Calculated properties

formula  functional  remark  result
Pna21 BeSiN2(010) on P63mc AlN(10-10)  r2SCAN+rVV10 with HSE06 band edges  -  valence band lineup (BeSiN2 measured from AlN) 0.00908 eV; conduction band lineup (BeSiN2 measured from AlN) 0.867 eV
Ba2BiSbO6(10-14) (R-3) covered by Al(110) (Fm-3m), coincidence cell 2  r2SCAN+rVV10 with HSE06 band edges  this method failed a lab check: a barrier's change between two metals on one substrate  electron barrier height 0.855 eV; hole barrier height 1.85 eV